With r2SCAN, we obtain for the embedded four-layer slab with hexagonal stacking on (111) in boron arsenide [#216] (both interfaces combined) (remark: not checked against measurements) a fault energy per unit area of 139 mJ/m² and an unrelaxed fault energy of 156 mJ/m². With DD-RSH-CAM, we obtain for interstitial O in alpha-AlF3 [R-3c] (remark: a lower state may be missing; the guest may have taken a host atom's site; this method missed its lab check) a lower end of the stable charge-state range of -2 e. Calculations on an m-ZrO2 (100) slab in vacuum (P21/c, 6 cation layers) (in-plane lattice constants optimized, areas taken before relaxation, unpassivated) with one-shot HSE06 on r2SCAN+rVV10 orbitals and geometries (remark: not checked against measurements; the k-mesh can miss a band edge) yield an average ionization potential of the two surfaces of 8.29 eV, an electron affinity referenced to the mean vacuum level of the two surfaces of 3.16 eV and a theoretical electronic band gap (counting any surface states) of 5.1 eV. Calculations on the etch step (*Ge)GeCl3 + Cl2(g) → *GeCl + GeCl4(g) (Cl2 breaking the last Ge-Ge back bond; once the site has reacted with 2 Cl2) on (2×1)-reconstructed Ge(100) carrying one Cl on every dimer atom (periodic surface cell, 1.28 nm² in area) with r2SCAN+rVV10 (remark: includes the strain of a crowded layer) yield a bond distance of the new Ge–Cl bond in the final state of 2.18 angstrom. Calculations on an O atom (bonded to 2 Ga and 1 Zn; 3.55 Å from the defect) at an O vacancy (charge 0; the missing O was bonded to 1 In and 2 Ga; nearest metals Ga at 1.6 Å, Ga at 1.6 Å, In at 2.7 Å, Ga at 3.2 Å and Zn at 3.3 Å) in In-Ga-Zn oxide (amorphous, 2:1:2 metal atomic ratio) with r2SCAN (remark: not checked against measurements; a learned potential made the glass; with the core hole its sign may differ) yield a ΔEB(O 1s, initial state) with respect to the pristine-film O average of -0.20 eV and a change in the atom's initial-state O 1s binding energy on introducing the defect of 0.15 eV. Calculations on EtSH adsorbed on hydroxylated wurtzite ZnO(0001), with 5.6 bridging OH per nm² (coverage 0.92 per nm², reacted: split into C2H5S (on Zn) and H (on O), 1 S-H bond opened) with HSE06-D3//r2SCAN+rVV10 (remark: not checked against measurements; the slab has an unscreened polarization field; other products may be lower) yield an E_ads for reactive adsorption from the gas phase (negative if exothermic) of -2.13 eV. Calculations on a Si interstitial defect (Si_i) in cuprite (dicopper oxide) with G0W0 from r2SCAN + r2SCAN relaxation energies (remark: a lower state may be missing; spin-orbit coupling matters here, and is left out; a charge may not be stable; the carriers probably lie mostly on the host's atoms; not converged with the cell's size; not checked against measurements) yield a transition level ε(+/2+) measured from the VBM of 0.01 eV and a transition level ε(0/+) measured from the VBM of 0.23 eV. Calculations on gaseous LaCl3(NH3)⁻ (doublet, anion of: amminetrichlorolanthanum) with ωB97X-D3(BJ) yield a widest angle at lanthanum between La–Cl and La–N bonds of 172 deg. Calculations on solid W(C5H15N2Si)(NtBu)2Br (C5H15N2Si has SMILES CN(C)[N-][Si](C)(C)C) (molecular crystal, space group P21/c, 4 formula units per primitive cell, an ordered model of a disordered crystal) with r2SCAN+rVV10//rev-vdW-DF2 (remark: the same calculation in rev-vdW-DF2 missed its lab check on differences between like compounds) yield an energy of sublimation in the static-lattice approximation of 118.6 kJ mol⁻¹ and an enthalpy of sublimation at 298 K, estimated as the static sublimation energy minus 2RT of 113.6 kJ mol⁻¹. Calculations on the aqueous cleavage of the Si-Si bond of Si(SiH3)(OH)F-SiH3 (a cluster model of silicon) by water (3 further explicit waters, in pure water, associative path) with r2SCAN-D4/SMD//B3LYP-D4 (remark: this method missed its lab check) yield a Gibbs energy change ΔG for forming the prereaction complex from the separated reactants at 25 °C of 7.9 kJ mol⁻¹, a free energy of TS1 with respect to the isolated reactants at 25 °C (Si–O formation with 2 H transfers) of 47.4 kJ mol⁻¹, a Gibbs free energy change for forming the intermediate adduct from the separated reactants at 25 °C of 51.1 kJ mol⁻¹, a TS2 free energy relative to the sum of the isolated reactants (Si-Si breaking, transfer of 3 H, T = 25 °C) of 72.8 kJ mol⁻¹ and a ΔG of the product complex vs. separated reactants (25 °C) of -105.1 kJ mol⁻¹. With HSE06 ΔSCF on r2SCAN geometries, we obtain for Al on Hf's site next to Al on Hf's site in monoclinic HfO2 [P21/c] (charge -2, atom: Al with 6 O at 1.87 to 2.21 Å, part of the defect) (remark: such values missed their lab check, which had only other elements) an Al 2p binding energy minus that of aluminum substituting for hafnium in charge state -1 of -0.47 eV. Calculations on a Si atom (bonded to 2 O at 1.62 to 1.65 Å and 2 Si at 2.34 to 2.38 Å; 2.3 Å into the Si from the interface) in a stack of SiO2 on (001) silicon (model 4) with r2SCAN ΔSCF on HSE06 geometries (remark: atoms' shifts narrowly missed their lab check; one small model of the interface; the frozen core made Si's shifts 12% too large in test molecules) yield a Si 2p core-level shift with respect to the mean binding energy in the silicon interior of 1.74 eV. Calculations on the decomposition of surface-bound CH2 to surface-bound CH and hydrogen adatom on Co(0001) with harmonic transition-state theory on RPBE//rev-vdW-DF2 yield a decadic logarithm of the forward rate coefficient in s⁻¹ at 200 °C of 11.0, a decadic logarithm of the forward rate coefficient in s⁻¹ at 300 °C of 11.4, a decadic logarithm of the forward rate coefficient in s⁻¹ at 400 °C of 11.6 and a log10 of the backward rate constant in site⁻¹ s⁻¹ at 300 °C and unit coverages of 8.4. Calculations on the reaction C4H10N* + H2O → BuNH2 + OH* at a full inhibitor layer of butylamine (bound by BuNH2 → C4H10N* + ½ H2; 2.5 per nm²) on clean Ru(0001) (1.57 nm² of surface per supercell) with r2SCAN+rVV10 yield a H–C separation at the saddle point for the bond that forms of 1.50 angstrom, a dTS(O–H) of the bond cleaved in the reaction of 1.15 angstrom, a dTS(C–Ru) of the bond cleaved in the reaction of 2.40 angstrom, a dTS(N–Ru) of the bond cleaved in the reaction of 2.21 angstrom, a lower bound for the imaginary normal-mode frequency of the first-order saddle point of 943 cm⁻¹ and a zero-point correction to the TS energy referenced to the separated reactants of -0.03 eV. With PBE0-D3(BJ)//ωB97X-D3(BJ), we obtain for gaseous TaF5 (name: tantalum pentafluoride) (remark: not checked against measurements) a VIE of 14.59 eV, an adiabatic ionization potential of 13.26 eV, a VEA of 0.40 eV, an adiabatic electron affinity of 1.10 eV and a vertical detachment energy of the anion of 2.53 eV. Calculations on L12 Ir3Ti [#221] with RPBE (remark: not checked against measurements) yield an electron-phonon coupling constant λ of 0.427, a transport e-ph coupling strength λtr of 0.450 and a logarithmic mean phonon energy, ω_log of 16.2 meV.